According to r2SCAN+rVV10, wurtzite Al0.75Sc0.25N with hafnium substituted on 6.25% of cation sites and a compensating cation-vacancy concentration of 2.08% of cation sites ((0001)-oriented film at 0% biaxial strain, single Al32Sc12Hf3N48 special quasirandom structure) has a mean Sc bond length of 2.085 Å.